Computed values

r2SCANh gives Fr₂AgInF₆ in Fm-3m an atomic volume of 19.0 A^3/atom. r2SCAN meta-GGA predicts that NaNiF3 in Cmcm has a highest magnetic moment on any atom of 1.71 Bohr magnetons, a saturation magnetisation μ_0M_s of 0.00 T and an energy of the lowest non-ferromagnetic order relative to the ferromagnetic state of -12 meV per magnetic atom. When NaNiF3 (perovskite, Pnma) is measured, the ordered moment is 2.2 μB (for Ni, neutron diffraction). When NaNiF3 (phase not stated) is measured, the saturation moment per atom is 0.0118 μB (in a saturating field, 77 K, weak ferromagnetic moment of canted antiferromagnet). r2SCAN meta-GGA gives LiV3O4 in I4132 a magnetization M of 0.00 μB/atom. r2SCAN+U+rVV10 gives Ta₂MoO₇ in Pnna (remark: the magnetic order is undecided) a highest magnetic moment on any atom of 1.13 Bohr magnetons, a saturation magnetisation μ_0M_s of 0.20 T and an energy of the lowest non-ferromagnetic order relative to the ferromagnetic state of 0.0 meV per magnetic atom.